GGA-PBEsol predicts that a 3-atom Fe nanocluster on β-Si3N4(10-10) whose surface holds 4.5 NH2 and 4.5 NH per nm² (unreacted with the surface) (remark: the same calculation in r2SCAN+rVV10 missed its lab check; may include a change of the surface itself; an atom lies within the surface; rests on an intact structure that is metastable against reacting with the surface; the flat form isn't level) has an E(heaped or upright) − E(flat-lying) of 0.21 eV.
rev-vdW-DF2 gives a 6-atom Zn cluster on bare rutile TiO2(110) (unreacted with the surface) (remark: the same calculation in r2SCAN+rVV10 missed its lab check; depends on the slab's thickness; the flat form isn't level) an E(heaped or upright) − E(flat-lying) of -0.11 eV.